r²SCAN+rVV10 predicts that a C atom (in C5H14OSbSeSi; bonded to 2 H, O and C) of the adsorbed product of the step O-Sb(OEt)2* + Se(SiMe3)2 → O-Sb(OEt)(Se(SiMe3))* + SiMe3(OEt) (earlier: Sb(OEt)3 binds at O-H and loses OEt as EtOH) on (101) face of alpha-cristobalite SiO$_{2}$ carrying 4.9 hydroxyls per square nanometre as single silanols (coverage 0.61 × 10¹⁴ cm⁻²) (remark: the product may have lower forms) has a bond length C-H of 1.10 Å, a bond length C-O of 1.44 Å, a bond length C-C of 1.51 Å and a height above the adsorbate-free surface's top heavy atom of 2.1 Å. r²SCAN+rVV10 predicts that a C atom (bonded to H, O and 2 C) of intact adsorbed AlMe2(OiPr) on β-Si$_{3}$N$_{4}$(0001) slab with 6.0 F and 6.0 NH per nm² on its surface (coverage 0.67 × 10¹⁴ cm⁻²) (remark: at best metastable, as a reacted form is lower) has a bond length C-H of 1.10 Å, a bond length C-O of 1.42 Å, a bond length C-C of 1.52 Å and a height above the adsorbate-free surface's top heavy atom of 2.3 Å. r²SCAN+rVV10 gives a C atom (bonded to 3 H and Si; one of 2 alike) of intact adsorbed SiMe2Cl2 on amorphous HfO$_{2}$ bearing 6.7 OH groups per square nanometer (coverage 0.84 × 10¹⁴ cm⁻²) (remark: one small patch, and a learned potential made the glass; at best metastable, as a reacted form is lower; a bond of the surface opens) a bond length C-H of 1.09 Å, a bond length C-Si of 1.86 Å and a height above the adsorbate-free surface's top heavy atom of 1.0 Å. r²SCAN+rVV10 predicts that a C atom (bonded to 3 H and C; one of 4 alike) of intact adsorbed SiH2(NEt2)2 on amorphous Al$_{2}$O$_{3}$ bearing 7.2 OH groups per square nanometer (coverage 0.45 × 10¹⁴ cm⁻²) (remark: one small patch, and a learned potential made the glass; the surface is metastable, as it has a lower form) has a bond length C-H of 1.09 Å, a bond length C-C of 1.53 Å and a height above the adsorbate-free surface's top heavy atom of 1.5 Å. r²SCAN+rVV10 gives a C atom (bonded to 2 H, O and C) of intact adsorbed BuOH on hydroxylated monoclinic ZrO$_{2}$($\bar{1}$11) surface (4.5 bridging OH/nm²) (coverage 0.75 × 10¹⁴ cm⁻²) (remark: a bond of the surface opens) a bond length C-H of 1.09 Å, a bond length C-O of 1.43 Å, a bond length C-C of 1.52 Å and a height above the adsorbate-free surface's top heavy atom of 1.3 Å.